The (001) surface of VW2Si6 in C222 (6.4 Å film) was studied in r2SCAN+SOC (remark: doubtful: it includes the strain energy of another functional's geometry), where its E_surf equals 2.2 J/m². Within HSE06, Hf₃Rh₂Co in P4/mmm, No. 123 (remark: doubtful: a missing or small moment may come from starting with too little spin, or none) is found to have a mean density of states in a window of roughly ±0.4 eV centred on E_F of 0.732 states/eV per atom. Within SevenNet-0 (machine-learned potential), Co₅Pd₃ in Amm2, No. 38 is found to have a heat of formation of 0.1 eV per atom. Fe substituting for In in CaLa2InO in P2/m (1 in 6) was studied in MGGAC, where its mean density of states in a window of roughly ±0.4 eV centred on E_F equals 0.491 states/eV per atom, its degree of spin polarisation around E_F equals -1.75 %, its total magnetization of the cell equals 1.726 μB and its largest on-site spin moment equals 3.154 μB.